Simulation summary

## Y2Ba2O5 in P4/mmm
r²SCAN results
electron mass (in the ab plane): 0.87 m_e
electron mass (along c): 0.56 m_e

## Sr2KSbCl8 in P2/m
r²SCAN+rVV10 results
electron mass (at 2° from [101]): 0.46 m_e
electron mass (at 2° from [10−1]): 8.9 m_e

## BaTiO3 in P-3m1
r²SCAN results
electron mass (in the ab plane): 1.0 m_e
electron mass (along c): 1.3 m_e
observed: BaTiO3 (P4mm): electron mass = 6.5 m_e (n-type); BaTiO3 (phase not stated): electron mass = 10 m_e (smallest effective mass, slightly oxygen-deficient)

## MnGa2O4 in I-4
r²SCAN+U results
electron mass (in the ab plane): 0.37 m_e
electron mass (along c): 0.34 m_e